Calculated properties

- MnSiTe3 [P-31m]: r²SCAN crystallographic density Dx 5.19 g cm⁻³, cohesive energy 3.24 eV/atom, electronic DOS g(EF) 0.447 per eV per atom
- ThMgCo2 [Pmma]: r²SCAN crystallographic density Dx 8.13 g cm⁻³, ΔE vs. competing phases 77 meV/atom, cohesive energy 4.30 eV/atom, electronic DOS g(EF) 0.97 per eV per atom
- BaHgTe [P4/nmm, no. 129]: r2SCAN+rVV10 crystallographic density Dx 6.99 g cm⁻³, cohesive energy 3.10 eV/atom
- InSbS3 [R-3]: r2SCAN+rVV10 crystallographic density Dx 4.53 g cm⁻³, cohesive energy 3.39 eV/atom
- Co4IrPd4 [Cmcm, no. 63]: r²SCAN crystallographic density Dx 11.83 g cm⁻³, ΔE vs. competing phases 64 meV/atom, cohesive energy 4.67 eV/atom, electronic DOS g(EF) 0.62 per eV per atom
- Y2Zr3Ta2C6 [R-3m, no. 166]: r²SCAN crystallographic density Dx 7.94 g cm⁻³, ΔE vs. competing phases 49 meV/atom, cohesive energy 7.45 eV/atom, electronic DOS g(EF) 0.31 per eV per atom
- Pt3ZnSi5 [C2/c]: r²SCAN crystallographic density Dx 9.15 g cm⁻³, ΔE vs. competing phases -21 meV/atom, cohesive energy 5.16 eV/atom, electronic DOS g(EF) 0.23 per eV per atom
- Mg13Ni4VO18 [C2/m, no. 12]: r2SCAN+U crystallographic density Dx 4.41 g cm⁻³, ΔE vs. competing phases 33 meV/atom
- KBaLaSiO5 [Ima2, no. 46]: r²SCAN crystallographic density Dx 5.00 g cm⁻³, ΔE vs. competing phases 61 meV/atom, cohesive energy 5.94 eV/atom
- L21 TmAu2In: r²SCAN crystallographic density Dx 13.83 g cm⁻³, ΔE vs. competing phases -3 meV/atom, electronic DOS g(EF) 0.39 per eV per atom
- Ca8Mn7Si17O48 [P1, no. 1]: r2SCAN+U crystallographic density Dx 3.46 g cm⁻³
- NaIn5Se8 [F-43m]: r2SCAN+rVV10 crystallographic density Dx 5.45 g cm⁻³, ΔE vs. competing phases 28 meV/atom, cohesive energy 3.31 eV/atom
- KLiO [P4/nmm, no. 129]: r²SCAN crystallographic density Dx 2.65 g cm⁻³, ΔE vs. competing phases 18 meV/atom, cohesive energy 3.31 eV/atom
- ZnBeSe2 [Pmc21, no. 26]: r²SCAN crystallographic density Dx 4.86 g cm⁻³, ΔE vs. competing phases 23 meV/atom, cohesive energy 3.45 eV/atom
- Sr29La2O32 [I4/mmm, no. 139]: r²SCAN crystallographic density Dx 5.03 g cm⁻³, ΔE vs. competing phases 20 meV/atom, cohesive energy 5.41 eV/atom
- Zn2Sb3I [C2/c]: r2SCAN+rVV10 crystallographic density Dx 5.91 g cm⁻³, ΔE vs. competing phases 10 meV/atom, cohesive energy 2.40 eV/atom